DFT results

Compound	System	Functional	Remark	Result
amorphous SiO<sub>2</sub> network averaging 1/6 OH group per Si atom (model stoichiometry Si<sub>36</sub>O<sub>75</sub>H<sub>6</sub>)	reaction Si-O + NH3 → Si-NH2 + H-O of one molecule with one Si-O bond, a single typical 1.61 Å bond between the attacked Si (bound to 4 O) and the leaving O (bound to 2 Si, bond angle 156°)	rev-vdW-DF2 on r²SCAN+rVV10 geometries	not checked against measurements; the glass is a bond-switching model	energy of the unreacted molecule adjacent to the bond vs. the isolated molecule and guest-free glass -0.27 eV
ZB ZnO containing 50% beryllium (cation basis)	no applied stress, one SQS realization with cell contents Zn<sub>24</sub>Be<sub>24</sub>O<sub>48</sub>	r²SCAN+rVV10	-	average Bader charge of Zn 1.27 e; average Bader charge of Be 1.76 e; average Bader charge of O -1.52 e
Ca:ZrO<sub>2</sub> in the antipolar Pbca phase, 3.12 cation% Ca, with compensating V_O on 1.56% of O sites	ε<sub>xx</sub> = ε<sub>yy</sub> = -1% referred to the polar phase's (111) plane, this phase's own lowest-energy orientation, one SQS realization, Zr<sub>31</sub>CaO<sub>63</sub>	DFT-r2SCAN	not checked against measurements	short lattice constant of the pseudocubic cell 5.041 angstrom; median of the three pseudocubic lattice parameters 5.102 angstrom; largest of the three pseudocubic cell lengths 5.262 angstrom
second intermediate in the aqueous cleavage of the Si-N bond of SiF3-N(SiH3)2 (a cluster model of silicon nitride) by NH2OH (by its O)	3 further explicit waters, etchant at 1 mol/L, associative path; at this point: adduct	B3LYP-D4/C-PCM	-	r(Si–N_leaving) 1.988 angstrom; internuclear separation R(Si–O) of the new bond 1.642 angstrom; ∠(new ligand–central atom–leaving group) 88 °